{"formula": "Pb4STe3", "sg": "C2/m, No. 12", "xc": "PBEsol", "volume [Å³/atom]": 31.3}
{"formula": "Al2InGaTe2SeS", "sg": "Cm, No. 8", "xc": "r2SCAN+D3(BJ)", "formation energy [eV/atom]": -0.61}